DFT results

| Crystal | System | Theory | Remark | Result |
|---|---|---|---|---|
| ferroelectric orthorhombic hafnium oxide | Mg–C complex (MgHf–CO), charge -1, at a 3-fold site of O, C1 symmetry, local vibrational mode: the only one, mainly a stretch of O-C | r2SCAN meta-GGA | its lab check passed, but had no case like this | harmonic vibrational frequency shift on substituting ¹³C for the defect's ¹²C -24.0 cm^-1; harmonic isotopic shift on replacing ¹⁶O with ¹⁸O at a site 1.43 Å from the defect's C -17.1 cm^-1 |
| 4H-silicon carbide | O–B complex (O_{i}–B_{Si}), 4H polytype, charge 0, C1 but nearly Cs symmetry, local vibrational mode: the highest of 3, shared by the defect's O and B | r2SCAN meta-GGA | - | Δω_harm (¹¹B→¹⁰B at defect B) 31.7 cm^-1; harmonic ¹⁶O → ¹⁸O isotope shift for the defect O atom -28.7 cm^-1; harmonic wavenumber shift on replacing ¹²C with ¹³C at a neighboring site 1.45 Å from the defect O atom -1.8 cm^-1 |